DFT results

According to rev-vdW-DF2, MoO((CH3)3CN) adsorbed on Mo(110) (remark: a ligand is bound by another atom than usual) has a shortest bond between an Mo atom of the adsorbate and an Mo atom of the surface of 2.41 Å, a shortest N-Mo distance (adsorbate N, surface Mo) of 2.09 Å, a shortest O-Mo distance (adsorbate O, surface Mo) of 2.10 Å, a d_max(C-C) within the adsorbate of 1.54 Å, an intramolecular Mo–C bond length of the adsorbed species of 2.49 Å and a longest Mo–H bond in the adsorbed species of 2.17 Å.
According to rev-vdW-DF2, Mo/N-terminated β-Mo2N(001) with adsorbed MoO(NH2)(OH) has a shortest bond between an Mo atom of the adsorbate and an Mo atom of the surface of 2.61 Å, a shortest N-Mo distance (adsorbate N, surface Mo) of 2.18 Å, a shortest O-Mo distance (adsorbate O, surface Mo) of 2.04 Å, an intramolecular Mo–N bond length of the adsorbed species of 2.15 Å, a longest N–H bond in the adsorbed species of 1.03 Å and a longest Mo–O bond in the adsorbed species of 2.08 Å.